Computed values

formula & symmetry & case & theory & remark & result \\
\hline
WMo$_{2}$N$_{3}$ & #164 & -1% uniaxial strain along [0001] & r²SCAN & - & mean atomic volume 10.0 Å3/atom \\
Ge$_{2}$SbAuTe$_{5}$ & #156 & - & SCAN & - & electronic density of states near the Fermi level (within about 0.2 eV) 0.612 states/eV per atom \\
Sn$_{2}$PtS$_{4}$Se$_{2}$ & - & 2D sheet, +0.8% biaxial strain in its plane & HSE06@PBE & - & calculated E$_{gap}$ 2.17 eV \\
YSc$_{2}$In$_{2}$N$_{5}$ & #166 & +1.6% biaxial strain in the (0001) plane & PBE & - & calculated E$_{g}$^dir 1.335 eV \\
ScHfCo$_{2}$ & #225 & - & PBE & - & electronic density of states near the Fermi level (within about 0.4 eV) 0.534 states/eV per atom; electron spin polarization in an energy window around E$_{F}$ 25.68 %; largest on-site spin moment 0.837 μ_B \\
ZrGeSi$_{2}$O$_{8}$ & #143 & - & rigid-ion Morse (force field) & without LO-TO splitting & maximum zone-center phonon frequency (no LO-TO splitting) 1077 1/cm \\
In$_{2}$Ga$_{2}$AlP$_{5}$ & #160 & - & r2SCAN+rVV10 & - & m$_{e}$* 0.13 m_0 \\
BiVSe$_{4}$ & #10 & - & PBE+D3(BJ) & - & net spin moment 0.07 μB/atom \\
Li2ScAsS4 & C2/m & - & MACE-MPA-0 (machine-learned potential) & - & lowest zone-center optical phonon frequency (negative if imaginary) -76.90 1/cm \\
Si8C7Ge & Pm & +2% biaxial strain in the (100) plane, other dimensions held & PBE & - & electronic density of states near the Fermi level (within about 0.4 eV) 0.073 states/eV per atom; strain energy per atom 12.20 meV per atom; half-trace of the in-plane stress tensor (compression negative) 8.169 GPa \\
Ag$_{2}$ZnC$_{4}$N$_{4}$S$_{4}$ & #15 & -1.5% uniaxial strain along [100] & PBEsol & - & d$_{max}$ from C to its first coordination shell 1.178 Å; mean ε$_{trans}$ 0.738 % \\
K$_{2}$MgNiF$_{6}$ & #225 & at 5 GPa & B3LYP & - & largest on-site spin moment 1.775 μ_B \\
HfCrO$_{5}$ & #5 & at 8 GPa & PBEsol & doubtful & mean atomic volume 10.7 Å3/atom \\
RuO$_{4}$ & #15 & -1.5% biaxial strain in the (100) plane & rev-vdW-DF2 & doubtful & orientationally averaged effective hole mass (harmonic average) 2.624 m_0 \\
AlB5P6 & Amm2 & - & rev-vdW-DF2 & - & mean atomic volume 17.0 Å3/atom \\
TiNbCN & #8 & +0.75% biaxial strain in the (001) plane & r²SCAN & - & electronic density of states near the Fermi level (within about 0.4 eV) 0.336 states/eV per atom; strain energy per atom 1.950 meV per atom; half-trace of the in-plane stress tensor (compression negative) 4.228 GPa \\